First-principles data

orthorhombic Ga2 O5 Zr1 [Cmcm]
functional: r²SCAN
V/N: 12 Å³/atom

tetragonal Ag1 Cu3 Ga3 [I4mm]
functional: r2SCAN+SOC
V/N: 14 Å³/atom

Cs2TaI6 [P-3m1]
functional: GGA-PBEsol
V/N: 41 Å³/atom

fcc Ar
functional: HSE06+D3
V/N: 44 Å³/atom

C3H9ClSn [P21/m], at 1 GPa
functional: HSE06+D3
V/N: 11 Å³/atom

Ti6RhCu [I4/mmm]
functional: PET-OMat-S (machine-learned potential)
V/N: 16 Å³/atom

trigonal Al3 Hf2 Mn4 [P-3m1]
functional: PET-OMat-S (machine-learned potential)
V/N: 14 Å³/atom

trigonal Al1 F6 Ni1 Tl1 [P312]
functional: HSE
V/N: 16 Å³/atom